{"formula": "Sn5Rh3Ba2", "sg": "Ibam", "xc": "r2SCAN", "net magnetic moment μ [μ_B/atom]": 0.00}
{"formula": "Ta2FeS6", "sg": "Cm", "xc": "r2SCAN", "modulus of rigidity [GPa]": 22, "tensile modulus [GPa]": 55}
{"formula": "BeZnTe2", "sg": "P-4m2", "xc": "r2SCAN+rVV10", "ΔHf [eV atom⁻¹]": -0.48}
{"formula": "Ca2OI2", "sg": "Ibam", "xc": "r2SCAN+rVV10", "ΔHf [eV atom⁻¹]": -2.37}
{"formula": "Zr5Al2N3", "sg": "R-3m", "xc": "r2SCAN", "mean atomic volume [Å³ per atom]": 15.5}
{"formula": "MgO", "sg": "Fm-3m", "xc": "r2SCAN+rVV10", "net magnetic moment μ [μ_B/atom]": 0.00}
{"formula": "ordered CdW0.5Mo0.5O4", "sg": "I-4", "xc": "G0W0 with the Bethe-Salpeter equation (from r2SCAN)", "calculated optical band gap (G0W0-BSE) [eV]": 3.76, "lowest direct exciton energy (G0W0+BSE) [eV]": 3.81, "calculated excitonic binding energy entering the optical bandgap [eV]": 0.77}
{"formula": "half-Heusler ScNiSb", "sg": "F-43m", "xc": "the relaxation of a second structure type (r2SCAN)", "change in DFT band gap on transformation to the PbFCl-type structure [eV]": -0.36, "volume difference of the PbFCl-type polymorph relative to the original structure [%]": -0.80}
{"formula": "CoTi5", "sg": "Cmcm", "case": "(001) facet, non-spin-polarized", "xc": "r2SCAN", "E_surf [J/m2]": 2.12}
{"formula": "Fe3GaAl2", "sg": "Pmmm", "xc": "r2SCAN+DMFT at 600 K with a fixed double counting, paramagnetic", "energy gap from paramagnetic DMFT [eV]": 0.0}
{"formula": "MnW2B2", "sg": "P4/mbm", "xc": "r2SCAN+rVV10", "compression modulus [GPa]": 319}
{"formula": "Zn2MoHf3", "sg": "Cmmm", "xc": "r2SCAN", "density [g cm⁻³]": 11.72, "energy relative to competing phases [meV/atom]": 3, "cohesive energy per atom [eV atom⁻¹]": 4.87, "electronic density of states at the Fermi level N(EF) [per eV per atom]": 0.76}